{"compound": "a free-standing (-101) film of 8 cation layers cut from monoclinic (P21/c) HfO2", "system": "with 3 × (O replaced by 2 F) on each face per 35 Å² cell", "method": "r2SCAN+rVV10", "remark": "not checked against measurements", "effective coordination number in cation layer 1 (counted from the surface, mean of both faces)": 5.7, "effective coordination number in cation layer 2 (counted from the surface, mean of both faces)": 7.2, "effective coordination number in cation layer 3 (counted from the surface, mean of both faces)": 6.7, "effective coordination number in cation layer 4 (counted from the surface, mean of both faces)": 6.8}
{"compound": "a free-standing (101) film of 8 cation layers cut from polar orthorhombic (Pca21) ZrO2", "system": "polar axis c, bare", "method": "r2SCAN+rVV10", "remark": "not checked against measurements; it may have no barrier to the lower form; only metastable", "effective coordination number in cation layer 1 (counted from the polarization's positive face)": 4.6, "effective coordination number in cation layer 2 (counted from the polarization's positive face)": 6.1, "effective coordination number in cation layer 3 (counted from the polarization's positive face)": 6.4, "effective coordination number in cation layer 4 (counted from the polarization's positive face)": 6.5, "effective coordination number in cation layer 5 (counted from the polarization's positive face)": 6.5, "effective coordination number in cation layer 6 (counted from the polarization's positive face)": 6.5}
{"compound": "a free-standing (001) film of 6 cation layers cut from polar orthorhombic (Pca21) Hf0.5Zr0.5O2", "system": "polar axis c, Hf and Zr in alternate planes, at -1.5% biaxial strain, with 1 × (OH⁻ added on the positive face and H⁺ added on the negative face) per 26 Å² cell", "method": "r2SCAN+rVV10", "remark": "not checked against measurements", "effective coordination number in cation layer 1 (counted from the polarization's positive face)": 5.6, "effective coordination number in cation layer 2 (counted from the polarization's positive face)": 6.8, "effective coordination number in cation layer 3 (counted from the polarization's positive face)": 6.8, "effective coordination number in cation layer 4 (counted from the polarization's positive face)": 6.8, "effective coordination number in cation layer 5 (counted from the polarization's positive face)": 6.7, "effective coordination number in cation layer 6 (counted from the polarization's positive face)": 5.8}
{"compound": "C2/m β-Ga2O3 as a free-standing (001) film of 6 cation layers", "system": "indexed on a 12.2 × 3.0 × 5.8 Å cell, at -2% biaxial strain, bare", "method": "r2SCAN+rVV10", "remark": "not checked against measurements", "effective coordination number in cation layer 1 (counted from the surface, mean of both faces)": 3.9, "effective coordination number in cation layer 2 (counted from the surface, mean of both faces)": 4.4, "effective coordination number in cation layer 3 (counted from the surface, mean of both faces)": 4.9}
{"compound": "suspended 12-cation-layer-thick TiO2 membrane cut parallel to the (110) plane of anatase (I41/amd)", "system": "with 1 H2O taken up on each face per 25 Å² cell", "method": "r2SCAN+rVV10", "remark": "not checked against measurements", "effective coordination number in cation layer 1 (counted from the surface, mean of both faces)": 4.7, "effective coordination number in cation layer 2 (counted from the surface, mean of both faces)": 5.8, "effective coordination number in cation layer 3 (counted from the surface, mean of both faces)": 6.0, "effective coordination number in cation layer 4 (counted from the surface, mean of both faces)": 5.9, "effective coordination number in cation layer 5 (counted from the surface, mean of both faces)": 6.0, "effective coordination number in cation layer 6 (counted from the surface, mean of both faces)": 6.0}